crystal  space group  system  method  remark  substitutional energy [eV]
Cd7HgS6Te2  P3m1  P substituting for S (site 1 of 6), 1 in 18  HSE06  doubtful: it includes the strain energy of another functional's geometry  2.5
hexagonal Au4Ag7  P-6m2  Pt replacing Au (11-fold site), 1 in 16  PBEsol  -  0.1
SrWO4  C2/c  V substituting for Sr, 1 in 4  PBEsol  doubtful: it relaxed to a cell whose proportions differ from the given one's by over 8%  5.4
ordered SnS1.5Se0.5  -  Sb replacing Se in a sheet, 1 in 6  r2SCAN  -  2.2
Cu2PSe4  I-42m  Te substituting for Se, 1 in 20  PET-MAD-S 1.6 (machine-learned potential)  -  0.4
2H delafossite YCuO2  -  Ni replacing Cu, 1 in 8  HSE06  doubtful: it includes the strain energy of another functional's geometry  0.4
A15 Nb3Pt  -  Be replacing Pt, 1 in 8  HSE06  -  1.5
trigonal Mg2Al2Se5  P-3m1  In replacing Al, 1 in 8  rev-vdW-DF2  -  1.0
monoclinic AgH3NBr  P2_1/m  Hg replacing Ag, 1 in 8  optB88-vdW  doubtful: it includes the strain energy of another functional's geometry  0.9
tetragonal Cs3IrO4  I4/mmm  Ru replacing Ir, 1 in 4  PBEsol  -  0.0
monoclinic IrPTe  P2_1/c  C replacing P, 1 in 8  r2SCAN  -  4.4
trigonal GaBPSb  P3m1  Si replacing P, 1 in 9  HSE06  doubtful  1.6
hexagonal Y6FeIn2  P-62m  Ga replacing In, 1 in 6  r2SCAN+rVV10  -  0.1
monoclinic ZrSn3Se8  P2/m  Bi replacing Se (site 1 of 3), 1 in 16  HSE06+D3(BJ)  doubtful: it includes the strain energy of another functional's geometry  1.8
fcc Au  -  substitutional As, 1 in 27  r2SCAN  -  0.7
L12 UAl3  -  Si replacing Al, 1 in 24  MACE-MPA-0 (machine-learned potential)  not the ground state  -0.4